{"formula": "Be4SeO7", "sg": "F-43m", "xc": "G0W0 with spin-orbit coupling", "calculated E_g [eV]": 3.05}
{"formula": "LiMo3N4", "sg": "R3m", "xc": "r2SCAN", "K_0 [GPa]": 238}
{"formula": "ZnFeS2(111)", "sg": "P-4m2", "xc": "r2SCAN", "surface formation energy [J m-2]": 0.84}
{"formula": "NiSn", "sg": "P63/mmc", "case": "(11-20) surface, no spin", "xc": "r2SCAN", "surface formation energy [J m-2]": 1.37}
{"formula": "CuAmO2(21-30)", "sg": "P63/mmc", "xc": "r2SCAN+U", "surface formation energy [J m-2]": 0.77}
{"formula": "PdAg", "sg": "P63/mmc", "case": "(10-10) surface", "xc": "r2SCAN", "surface formation energy [J m-2]": 1.27}
{"formula": "Zn2BeSe2Br2", "sg": "P-4m2", "xc": "a calculation of effective masses (r2SCAN on HSE06's structure, without spin-orbit coupling)", "electron density-of-states effective mass [m_0]": 0.63, "m*_DOS,h [m_0]": 4.57, "mean hole effective mass m_h* [m_0]": 1.61, "smallest splitting between the lowest and next conduction bands near the conduction band minimum [eV]": 0.22, "electron effective mass in the lightest direction [m_0]": 0.27, "largest principal value of the conduction-band effective mass tensor [m_0]": 14.68}
{"formula": "Cs2Au", "sg": "Pbcn", "xc": "r2SCAN", "density ρ [g/cm^3]": 3.95, "energy relative to the most stable decomposition products [meV per atom]": 44, "cohesive energy (E_coh) [eV atom⁻¹]": 1.80, "electronic DOS g(E_F) [per eV per atom]": 0.90}
{"formula": "Sc5InSn3Se12", "sg": "P3m1", "xc": "r2SCAN+rVV10", "magnetic moment per atom [Bohr magnetons per atom]": 0.00}
{"formula": "Mg2Pd", "sg": "P6222", "xc": "r2SCAN", "density ρ [g/cm^3]": 4.95, "energy relative to the most stable decomposition products [meV per atom]": 71, "cohesive energy (E_coh) [eV atom⁻¹]": 2.96, "electronic DOS g(E_F) [per eV per atom]": 0.38}
{"formula": "NiAsTe", "sg": "P213", "xc": "r2SCAN", "K_0 [GPa]": 98}
{"formula": "Ag4Pd4Au2Po4Te7", "sg": "R-3m", "xc": "r2SCAN+rVV10", "K_0 [GPa]": 78}